First-principles data

With DD-RSH-CAM, we obtain for a Mo-on-In substitution in cubic Al3InP4 (space group P-43m) (ordered alloy) a distance from the Mo atom to its nearest neighbour, P (charge +1) of 2.38 Å, a displacement of the Mo atom from the lattice site (charge +1) of 0.02 Å, a distance from the Mo atom to its nearest neighbour, P (charge 0) of 2.42 Å, a displacement of the Mo atom from the lattice site (charge 0) of 0.09 Å, a distance from the Mo atom to its nearest neighbour, P (charge -1) of 2.47 Å and a displacement of the Mo atom from the lattice site (charge -1) of 0.01 Å.